DFT results

At the HSE06 on r2SCAN geometries level, an O atom (bonded to 3 In and 1 Ga at 1.92 to 2.46 Å) in amorphous indium gallium oxide with an atomic In:Ga ratio of 2:1 (quenched structure 4, no defects) (remark: such values missed their lab check; a learned potential made the glass) shows an oxygen-17 quadrupolar coupling C_Q of -2.10 MHz. According to PBEsol on HSE06 geometries, La on Hf's site next to Nb on Hf's site in monoclinic HfO2 (P21/c) (charge +1, spin 1/2, about C1 symmetry, nucleus: Hf with 7 O at 2.02 to 2.50 Å, 2.5 Å from the atom with the most spin) has an atomic spin population (Voronoi partitioning) of -0.009 electrons. According to r2SCAN molecular dynamics, one impact of a neutral 35 eV Ar atom on p(2×2)-reconstructed Si(100) (initially bare, buckled dimers) after an uptake of 10.2 Cl atoms nm⁻² (impinging along the normal, aimed 0.1 Å from the highest Si, with the line 1.85 Å from an Cl atom 1.0 Å over the top and 0.10 Å from an Si atom in the top level, surface at 0 K, at maximum projectile force) (remark: one trajectory, not a mean) has a force F exerted on the projectile of 49.3 eV/Å, a rNN(projectile–Si) of 1.49 angstrom, a depth of the impinging particle referenced to the topmost atom of the host (positive downwards) of -1.29 angstrom and a projectile kinetic energy Ek of 5.51 eV. At the r2SCAN on r2SCAN+rVV10 geometries level, a Hf atom (in Cl3Hf; bonded to 3 Cl, and to 3 O of the surface) of reacted HfCl4 (split into Cl3Hf (on In and O) and Cl (on In)) on bare (111) surface of cubic bixbyite In2O3 (adsorbed at a surface density of 0.56 × 10¹⁴ per cm²) (remark: other products may be lower) shows a ground-state partial charge on Hf from Bader analysis of 2.49 e, a Bader atomic charge q(Hf) in the core-hole final state, hole charge counted of 2.54 e and a change in adsorbate Bader electron population from the ground state to the core-hole state (overestimates electron transfer) of 0.50. At the HSE06-D3//r2SCAN+rVV10 level, the MeOH adsorbate on a clean InAs(110) surface (intact molecule, surface coverage 0.64 nm^-2) (remark: the same calculation in r2SCAN+rVV10 missed its lab check) shows an E_slab+ads − E_slab − E_ads,free of -0.88 eV. At the r2SCAN molecular dynamics level, one impact of a neutral 50 eV Ar atom on GaN(0001) with an Cl to top-Ga ratio of 3:4 (θin = 0°, aimed 0.1 Å from the topmost atom, here Cl, along a line 0.13 Å from Cl 2.1 Å above the top and 0.40 Å from Ga in the top level, surface at 0 K, at peak projectile force) (remark: one trajectory, not a mean) shows a force F exerted on the projectile of 75.6 eV/Å, a rNN(projectile–Cl) of 1.35 angstrom, a depth of the impinging particle referenced to the topmost atom of the host (positive downwards) of -3.21 angstrom and a projectile kinetic energy Ek of 13.02 eV. At the HSE06 on r2SCAN geometries level, heavily doped InSb (F-43m) with 6.25% substitution of Sb by Si ([Si] = 9.0×10²⁰ cm⁻³) (periodically repeated neutral impurity, at the pure host's r2SCAN+rVV10 lattice constants, SOC not included) (remark: not checked against measurements) shows a hole Fermi energy measured down from the top of the valence band of 0.311 eV and a conduction band edge energy measured from the Fermi level of 0.598 eV. At the rev-vdW-DF2 level, C2H2 adsorbed on Al-terminated D023-ZrAl3(110) (remark: this method missed its lab check on binding energies) shows a Gibbs adsorption energy within the harmonic approximation at 200 °C and 10 Pa of -1.26 eV, a Gibbs adsorption energy within the harmonic approximation at 300 °C and 10 Pa of -1.00 eV and a Gibbs adsorption energy within the harmonic approximation at 400 °C and 10 Pa of -0.74 eV. According to ωB97X-D3(BJ), the gas-phase ligand exchange Co(acac)2 + SiH(CH3)3 → CoH(acac) + Si(CH3)3(OC(CH3)(CHC(CH3)(O))) (acac: acetylacetonate) has a ΔS‡ at 298 K and 1 bar, quartet path, relative to separated reactants of -177.5 J/(mol K) and a ΔZPE‡ (quartet path, from separated reactants) of 3.0 kJ/mol. At the DD-PBE0 on HSE06 geometries level, a N substitutional on O paired with a P substitutional on Si in hafnon (HfO4Si) (charge -1, spin 1/2, about C1 symmetry, nucleus: Si with 4 O at 1.61 to 1.63 Å, 3.65 Å from the atom with the most spin) (remark: this charge is never the stable one) shows an atomic spin population (Voronoi partitioning) of 0.008 electrons. According to PBEsol on HSE06 geometries, a Sc substitutional on Zr in monoclinic O2Zr (charge 0, spin 1/2, about C1 symmetry, nucleus: O with 2 Zr at 2.02 to 2.13 Å and 1 Sc at 2.06 Å, 2.79 Å from the atom with the most spin) (remark: a lower, rearranged state exists) has a ¹⁷O isotropic hyperfine coupling constant of -4.30 MHz, a ¹⁷O anisotropic hfi parameter (A∥ − a)/2 of -8.94 MHz, a nuclear quadrupole coupling constant of ¹⁷O of 0.88 MHz and an atomic spin population (Voronoi partitioning) of 0.058 electrons. At the r2SCAN+rVV10 level, the reaction NH2* → NH* + H* (ligand's decomposition on a metal; following NH3 → NH2* + H) on W(110) surface, no adsorbates or surface termination groups (surface cell area 1.13 nm²) shows a Bader atomic charge Q(N) of the reacting atom in the transition-state structure of -1.37 e and a Bader atomic charge Q(H) of the reacting atom in the transition-state structure of 0.12 e. According to PBEsol, interstitial W in cubic BAs (F-43m) (neutral) (remark: from a small supercell, whose images affect the defect strongly) has a W-B bond length (4 nearest B atoms) of 2.15 angstrom and a W-As bond length (6 nearest As atoms) of 2.56 angstrom. At the r2SCAN level, interstitial Pd in GaAl7N8 (Cm) (an ordered alloy) shows a palladium Bader net charge at a total defect charge of -2 of -0.49 e. At the ωB97M-V//ωB97X-D3(BJ) level, the gas-phase dissociation SeCl(OSiMe3)⁻ → SeCl + OSiMe3⁻ (remark: not checked against measurements) shows a D(0 K) of 1.74 eV. At the PBE0-D3(BJ) on r2SCAN+rVV10 geometries level, the reaction Si-O + NH3 → Si-NH2 + H-O of one molecule with one Si-O bond in amorphous-phase La2Si2O7 (one scissile bond (1.63 Å, chosen for a low TS), attacked Si center bound to 4 O, leaving-group O to 1 Si and 2 La at 100° and 130° to the scissile bond) (remark: not checked against measurements; a learned potential made the glass; other bonds change too; the search is unsure in glasses with a metal; includes a lasting rearrangement of the glass) shows an energy of the pre-reaction complex relative to the gas-phase molecule and the bare glass of -0.46 eV.